Computed values

B2 RuHf (space group Pm-3m); rev-vdW-DF2; bulk elastic modulus: 204 GPa